Simulation summary

formula; space group; method; remark; incompressibility [GPa]
Ti3RuPt2Fe3Al3; Imm2, no. 44; PET-OMat-S (machine-learned potential); -; 194
Sn4SSe2Te; Cmmm, no. 65; DFT-PBEsol; -; 54
La3AlO; Pm-3m, no. 221; DFT (r2SCAN); -; 71
BaLaAu2Sn2; P-3m1, no. 164; DFT-PBEsol; -; 56
TiRh2Pd; P4/mmm, no. 123; hybrid DFT (HSE06); -; 242
CaYTeSe; R3m, no. 160; DFT-PBEsol; -; 60
Al6PAs2Sb3; P3m1, no. 156; PET-MAD-S 1.6 (machine-learned potential); -; 59
InIBr2; Cm, no. 8; rVV10; -; 15
Rb3AuC4N4; R3c; PET-OMat-S (machine-learned potential); -; 17
ScTiPtGa; P4mm; DFT-PBEsol; -; 131
MgCdZn2Se4; P3m1, no. 156; PET-OMat-S+D3(BJ) (machine-learned potential); -; 54
CsGeO6I; P312; PBE0+SOC; -; 60
Y4InAl; P-6m2, no. 187; HSE12; -; 58
TiW3CN3; P-6m2, no. 187; DFT-PBEsol; -; 384
CaScSb; I4/mmm, no. 139; PET-OMAD-S (machine-learned potential); -; 49
Sc2HfO; P63/mmc, no. 194; DFT-PBEsol; -; 113
Fe3Ni5; P2/m, no. 10; PET-OMat-S (machine-learned potential); -; 164
InSb3STe3Se2; Cm; PET-OMAD-S+D3(BJ) (machine-learned potential); -; 48
HfZrCN; Pmma; DFT-PBEsol; -; 254
KCu2As2; I4/mmm, no. 139; DFT-PBEsol; -; 69
NaAgTe; P63/mmc, no. 194; SevenNet-0 (machine-learned potential); -; 29
Ti4WNi3; P4/mmm, no. 123; EAM (force field); doubtful: it relaxed to a cell whose proportions differ from the given one's by over 8%; 144
Ca2Sn3Al; Cm; MACE-MPA-0 (machine-learned potential); -; 42
Ga3NPSb; P3m1, no. 156; DFT-PBEsol; -; 76